Within HSE06@PBE, trirutile-type magnesium tantalate(100) surface (7.1 Å film) is found to have an ionisation energy of 9.23 eV.

The (11-20) surface of Y2ScInN4 in R-3m (5.1 Å film) was studied in DFT (PBE), where its mean nearest-neighbor separation equals 2.174 Å, its z_max − z_min of the slab's atomic positions equals 3.456 Å and its shortest nearest-neighbor distance equals 2.083 Å.

A sheet of InGaS2 in R3m (1 layer) was studied in DFT (PBEsol) (remark: doubtful), where its electron affinity χ equals 4.27 eV.

Within rVV10, C49 titanium disilicide(001) surface (3.6 Å film) (remark: doubtful: it includes the strain energy of another functional's geometry) is found to have a surface energy σ of 1.73 J/m².

Within DFT-LDA, GeSb2Se2Te2 in R3m is found to have a modulus of rigidity (Hill average) of 30.35 GPa, a Young's modulus E in the Hill approximation of 74.74 GPa, a c11 of 95.82 GPa, a c12 of 27.15 GPa and a c13 of 30.12 GPa.

A neutral N interstitial in rhombohedral Sb in R-3m (under -2% of biaxial strain in the (0001) plane, 32-atom cell) was studied in DFT (PBEsol), where its largest host-atom relaxation distance equals 0.669 Å.

Within PBE+SOC, TaNbTe5Se3 in P1 (remark: doubtful: it includes the strain energy of another functional's geometry) is found to have a formation energy of -0.36 eV/atom.

Within DFT (PBEsol), the point defect Bi_Se in Zn2SSe in R3m (1 in 7) is found to have a unit cell dimension a of 3.894 Å, a unit cell dimension c of 19.36 Å, an average bond length at the dopant site (4 nearest neighbors) of 2.598 Å and a relative change in volume per atom of 2.292 %.

The point defect Ga_Cu^{0} in CuGaI4 in I-4 (30-atom cell, from the pure elements) was studied in PBEsol+D3(BJ) (remark: doubtful: it includes the strain energy of another functional's geometry), where its formation enthalpy equals -0.11 eV.

The point defect In_Al in rock-salt aluminum nitride (1 in 16) was studied in PBE0@PBE, where its computed widest band gap in the vicinity of the Fermi level equals 6.265 eV and its computed HOMO-LUMO gap equals 6.265 eV. In experiments on undoped AlN (2H, P63mc), the band gap is 6.2 eV (direct).

Within DFT (PBE), the point defect S_i^{0} in trinickel tetrasulfide (Ni3S4) in Fd-3m (28-atom cell) is found to have a density of states N(E) averaged over approximately EF ± 0.4 eV of 0.587 states/eV per atom.

Within SevenNet-0 (machine-learned potential), NaBiSSe in R3m is found to have a volume per atom of 26.0 Å³/atom.

A 2D sheet of 1T-Sc2CCl2 (1 layer) was studied in r2SCAN+rVV10, where its electron affinity χ equals 5.00 eV.

TiHf2NbC4(010) surface in C2/m (4.8 Å film) was studied in r2SCAN meta-GGA (remark: doubtful: it includes the strain energy of another functional's geometry), where its surface energy σ equals 3.81 J/m².

Within PBE+D3(BJ), AlGaN2 in P4/mmm (remark: doubtful: it includes the strain energy of another functional's geometry) is found to have an alloy formation enthalpy from the Fm-3m parent compounds AlN and GaN of 48.64 meV/atom.

A 2D sheet of Hg3B2O6 in R-3c (2 layers) was studied in HSE06@PBE, where its computed VBM–CBM gap equals 4.63 eV.

Within MACE-MPA-0 (machine-learned potential), the point defect Mn_Hf (site 2 of 2) in Hf4TiC5 in C2/m (1 in 12) is found to have a ΔE_sub of 3.56 eV.

Sn5S2Se3(11-20) surface in R-3m (8.4 Å film) was studied in SevenNet-0 (machine-learned potential), where its surface energy σ equals 0.12 J/m².

Within r2SCAN meta-GGA, CdHgZnTe3 in C2 is found to have a volume per atom of 33.0 Å³/atom.

Within DFT (PBE), TaNbC2(11-20) surface in P-6m2 (7.8 Å film) is found to have an electron work function of 4.17 eV.

Within DFT (PBE), CoRh2CuAl8 in Cmmm is found to have a formation energy of -0.46 eV/atom.

L12 ScIn3(111) surface in Pm-3m (7.7 Å film) was studied in r2SCAN meta-GGA (remark: doubtful), where its density of states N(E) averaged over approximately EF ± 0.2 eV equals 0.612 states/eV per atom.

Within SCAN, the point defect N_i^{0} in germanium nitride (Ge3N4) in I-43d (28-atom cell, Ge-rich) (remark: doubtful: it includes the strain energy of another functional's geometry) is found to have a formation enthalpy of 4.01 eV.

Within r2SCAN meta-GGA, δ-titanium hydride(110) surface in Fm-3m (10.8 Å film) (remark: doubtful: it includes the strain energy of another functional's geometry) is found to have a surface energy σ of 1.76 J/m².

Within PET-OMat-S (machine-learned potential), SnGeSb2SeTe4 in Cm is found to have a Γ-point frequency of the computational cell's topmost phonon branch of 162.4 cm-1.

The point defect Ge_Ga in Ga2AlAs3 in Imm2 (1 in 10) was studied in DFT-LDA (remark: doubtful: it includes the strain energy of another functional's geometry), where its ΔE_sub equals 1.46 eV.

Ta2WN3(10-10) surface in P-62m (8.9 Å film) was studied in PET-MAD-S 1.6 (machine-learned potential), where its surface energy σ equals 2.96 J/m².

Within PET-MAD-S 1.6 (machine-learned potential), W2MoSi6 in C2/m (remark: without LO-TO splitting) is found to have a top zone-centre optical mode of 441 cm-1.

Within DFT (PBE), NbMoSSe3 in P3m1 is found to have a density of states N(E) averaged over approximately EF ± 0.4 eV of 0.390 states/eV per atom.

The (010) surface of SnSi2N4 in P21/m (7.6 Å film) was studied in HSE06@PBE, where its ionisation energy equals 6.41 eV.

The (110) surface of FeCoNi in I4mm (3.5 Å film) was studied in DFT (PBEsol), where its mean nearest-neighbor separation equals 2.356 Å, its z_max − z_min of the slab's atomic positions equals 1.737 Å and its shortest nearest-neighbor distance equals 2.304 Å.

W2Mo2SeTe7 in Pm was studied in HSE06 hybrid DFT, where its computed VBM–CBM gap equals 1.16 eV.